Compound & Space group & observed & Functional & Result \\
\hline
TlSe & Fm-3m & TlSe (tetragonal, I4/mcm): formation enthalpy -61.1 kJ/mol (298 K) & GGA-PBE & formation energy -0.2 eV/atom \\
Au5Rb & P6/mmm & - & r²SCAN & formation energy -0.2 eV/atom \\
zinc-blende CuI & - & - & a fit to the RPA's screening (on r2SCAN's bands) & inverse range of the screening 1.23 Å⁻¹ \\
Ni31Ge6Si6 & P321 & - & r²SCAN & formation energy -0.3 eV/atom \\